Simulation summary

Formula; Space group; Case; Functional; Remark; Surface energy σ [J m-2]
GaGdSn2(110) surface; P4/mmm; -; r2SCAN; -; 0.74
F6GeTi(311) surface; Fm-3m; -; r2SCAN; perhaps lowered by a distortion; 0.09
ThCr2Si2-type Co2LaSi2(105) surface; -; -; r2SCAN; -; 1.50
YScO3; Pnma; (100) surface; r2SCAN; -; 1.43
ordered Sr0.5Ca0.5P(11-20) surface; P-62m; -; r2SCAN; -; 0.78
POBr2F (phosphoryl dibromide fluoride); P21/c; (011) surface; r2SCAN+rVV10; perhaps lowered by a distortion; 0.11
Pb3SnTe4(001) surface; P4/mmm; -; r2SCAN+rVV10; -; 0.35
PF5 (phosphorus pentafluoride); P63/mmc; (10-12) surface; r2SCAN+rVV10; -; 0.14